Calculated properties

PBE predicts that CSi₃ (P3m1) (+0.5% uniaxial strain along [0001]) has a density of states within about 0.2 eV of the Fermi energy of 0.222 states/eV per atom, an average v_F of 5.007 10⁵ m/s, an elastic strain energy of 0.358 meV atom⁻¹ and a σ (uniaxial, tension positive) of 1.371 GPa. PBE predicts that B2 cobalt aluminide has a density of states within about 0.2 eV of the Fermi energy of 0.430 states/eV per atom, an average v_F of 2.836 10⁵ m/s, a direction-averaged Drude plasma frequency of 3.964 eV and a product of resistivity and electron mean free path, averaged over directions of 17.11 10⁻¹⁶ Ω m². revPBE gives CuNi₃ (I4/mmm) (at 6 GPa) a density of states within about 0.2 eV of the Fermi energy of 1.180 states/eV per atom, an average v_F of 2.236 10⁵ m/s, a spin polarization around the Fermi energy of -68.11 % and a max. atomic spin moment m_s of 0.564 Bohr magnetons. PBEsol predicts that Si₂CGe (Pmn2₁) has a density of states within about 0.2 eV of the Fermi energy of 0.138 states/eV per atom. r2SCAN predicts that PtPb₄ (Ccce) (on the lattice of PtSn4) has a density of states within about 0.2 eV of the Fermi energy of 0.342 states/eV per atom. PBEsol gives HfMnGa2 (Cmmm) a density of states within about 0.2 eV of the Fermi energy of 0.615 states/eV per atom, a spin polarization around the Fermi energy of 2.83 % and a max. atomic spin moment m_s of 2.599 Bohr magnetons. WC predicts that body-centered cubic niobium (at 8 GPa) has a density of states within about 0.2 eV of the Fermi energy of 1.415 states/eV per atom and an average v_F of 5.950 10⁵ m/s. r2SCAN predicts that TiNi2Al (Fm-3m) has a density of states within about 0.2 eV of the Fermi energy of 0.811 states/eV per atom and an average v_F of 3.260 10⁵ m/s. PBEsol predicts that B2 nickel monoaluminide (at 3 GPa) has a density of states within about 0.2 eV of the Fermi energy of 0.406 states/eV per atom and an average v_F of 7.096 10⁵ m/s. optB88-vdW gives CoCuInSb (Pmn21) (-1.2% biaxial strain in the (001) plane) a density of states within about 0.2 eV of the Fermi energy of 0.647 states/eV per atom. PBEsol gives CoNiIn₂ (P4/mmm) (-0.8% biaxial strain in the (001) plane) a density of states within about 0.2 eV of the Fermi energy of 0.543 states/eV per atom, an average v_F of 4.740 10⁵ m/s, a spin polarization around the Fermi energy of -5.97 %, a max. atomic spin moment m_s of 0.669 Bohr magnetons, an elastic strain energy of 0.905 meV atom⁻¹ and a mean in-plane stress σ_∥ (positive = tensile) of -0.775 GPa. GFN1-xTB (tight binding) predicts that Si₃C₂ (Cm) (+0.8% uniaxial strain along [010]) has a density of states within about 0.2 eV of the Fermi energy of 0.220 states/eV per atom, an elastic strain energy of 0.343 meV atom⁻¹ and a σ (uniaxial, tension positive) of 1.113 GPa. TPSS predicts that Pt₂CuAl (P4/mmm) (+3% uniaxial strain along [110]) has a density of states within about 0.2 eV of the Fermi energy of 0.173 states/eV per atom and an average v_F of 6.523 10⁵ m/s. PBE predicts that CoSnO3 (R-3) (remark: not the ground state; doubtful) has a density of states within about 0.2 eV of the Fermi energy of 0.244 states/eV per atom. revTPSS gives Hf₂CN (R-3m) (+1% biaxial strain in the (11-20) plane) a density of states within about 0.2 eV of the Fermi energy of 0.226 states/eV per atom and an average v_F of 8.980 10⁵ m/s. rSCAN predicts that SrRuPt (Imma) has a density of states within about 0.2 eV of the Fermi energy of 0.640 states/eV per atom. PBEsol predicts that B2 MgAg (Pm-3m) (at 12 GPa) has a density of states within about 0.2 eV of the Fermi energy of 0.262 states/eV per atom, an average v_F of 13.14 10⁵ m/s and a T_m of 1714 K. When MgAg (Pm-3m) at ambient pressure is measured, the melting point is 820 °C. rSCAN predicts that CrNbC₂ (R-3m) has a density of states within about 0.2 eV of the Fermi energy of 0.390 states/eV per atom, an average v_F of 4.610 10⁵ m/s, a spin polarization around the Fermi energy of 28.06 % and a max. atomic spin moment m_s of 2.403 Bohr magnetons. PW91 gives Ba₂CrMnO₆ (P-3m1) a density of states within about 0.2 eV of the Fermi energy of 0.479 states/eV per atom, a spin polarization around the Fermi energy of 78.12 % and a max. atomic spin moment m_s of 2.181 Bohr magnetons. r2SCAN predicts that MoNbCo₆ (P4/mmm) has a density of states within about 0.2 eV of the Fermi energy of 0.889 states/eV per atom. PBEsol gives MgLa₆In (P4/mmm) (on the lattice of MgLa6Al) a density of states within about 0.2 eV of the Fermi energy of 1.274 states/eV per atom. PBE gives Co₃PtSi₄ (R3) (+2% uniaxial strain along [0001], other dimensions held) a density of states within about 0.2 eV of the Fermi energy of 0.449 states/eV per atom and a σ (uniaxial, tension positive) of 6.363 GPa. PBEsol predicts that In3GaN3As (Pm) (-3.6% uniaxial strain along [100], other dimensions held) has a density of states within about 0.2 eV of the Fermi energy of 0.110 states/eV per atom, an elastic strain energy of 15.90 meV atom⁻¹ and a σ (uniaxial, tension positive) of -8.276 GPa. PBE+D3(BJ) predicts that B4N3As (Pmm2) has a density of states within about 0.2 eV of the Fermi energy of 0.054 states/eV per atom. LDA predicts that V3Fe3Co2 (P-4m2) has a density of states within about 0.2 eV of the Fermi energy of 1.181 states/eV per atom, a spin polarization around the Fermi energy of -10.53 % and a max. atomic spin moment m_s of 2.070 Bohr magnetons. PBE predicts that TiSi (Cmmm) (+1.5% uniaxial strain along [001], other dimensions held) has a density of states within about 0.2 eV of the Fermi energy of 0.595 states/eV per atom, an elastic strain energy of 2.246 meV atom⁻¹ and a σ (uniaxial, tension positive) of 3.474 GPa. LDA predicts that SnSi₄C (P3m1) (+0.8% biaxial strain in the (0001) plane) (remark: doubtful) has a density of states within about 0.2 eV of the Fermi energy of 0.165 states/eV per atom. LDA predicts that ordered Ba₀.₂₅Sr₀.₇₅Pb (Cm) has a density of states within about 0.2 eV of the Fermi energy of 0.458 states/eV per atom. PBEsol predicts that L12 Ni₃Mn (Pm-3m) has a density of states within about 0.2 eV of the Fermi energy of 1.063 states/eV per atom, a spin polarization around the Fermi energy of 8.30 %, a modulus of rigidity (Hill average) of 108.6 GPa, a Young's modulus (Voigt–Reuss–Hill average) of 277.2 GPa, a C11 of 294.7 GPa and a C12 of 163.0 GPa. r2SCAN predicts that L11 NiCu has a density of states within about 0.2 eV of the Fermi energy of 0.800 states/eV per atom and an average v_F of 3.699 10⁵ m/s. PBEsol gives GeSn₄C (Imm2) a density of states within about 0.2 eV of the Fermi energy of 0.282 states/eV per atom. PBEsol predicts that tetragonal Nb₄N₃ (+3.6% shear strain between [110] and [001]) has a density of states within about 0.2 eV of the Fermi energy of 0.400 states/eV per atom.